Calculated properties

Task: estimate the DFT-r2SCAN result for La2YRhO6 [Pmn2_1, no. 31].
Answer: atomic volume 13.8 Å³/atom

Task: estimate the DFT-r2SCAN result for LiGdHfO4 [P4/nmm, no. 129].
Answer: largest atom-resolved magnetic moment 6.85 μ_B, μ_0M_s 0.00 T and FM stabilisation energy against the most favourable competing order -4 meV per magnetic atom

Q: What does r2SCAN+rVV10 give for Bi5Fe3O12 [P1, no. 1]?
A: The largest atom-resolved magnetic moment is 3.67 μ_B, the μ_0M_s is 0.00 T and the FM stabilisation energy against the most favourable competing order is -180.9 meV per magnetic atom.

Q: What does r2SCAN+rVV10 give for Ag5S3 [P1, no. 1]?
A: The calculated minimum direct band gap is 1.15 eV.